hexagonal niobium trialuminide (NbAl3) (P6_3/mmc); vdW-DF3-opt2; heat of formation -0.2 eV per atom [lab value: NbAl3 (I4/mmm): formation enthalpy = -28.4 kcal/mol (298 K)]
rhombohedral NiAuCd2 (R3m); PET-OMat-S (machine-learned potential); atomic volume 18 Å³ per atom